Q: What does DFT-HSE06 give for HoCsSe2 (#166)?
A: The electron band mass is 0.43 m₀.

Q: What does DFT-r2SCAN give for ZnSe (R3m)?
A: The electron band mass is 0.13 m₀.
When ZnSe (zincblende, F-43m) is measured, the electron mass is 0.14 m_e.

Q: What does SCAN+rVV10 give for Li2HgGeS2Se2 (#42)?
A: The electron band mass is 0.19 m₀.

Q: What does DFT-PBEsol give for Zn4ScAlO7 (#194)?
A: The electron band mass is 0.28 m₀.

Q: What does DFT-PBEsol give for a two-dimensional structure of ordered WS1.5Te0.5 (remark: doubtful)?
A: The electron band mass is 0.48 m₀.

Task: estimate the GLLB-SC result for BaPb2Te3 (P-3m1).
Answer: electron band mass 0.22 m₀

Q: What does DFT-r2SCAN give for CsTaAs2O8 (#12) (+0.5% isotropic strain within the (010) plane)?
A: The electron band mass is 1.02 m₀.

Q: What does rVV10 give for C2F6Zn (#14) (external pressure of 2 GPa) (remark: doubtful)?
A: The electron band mass is 2.14 m₀.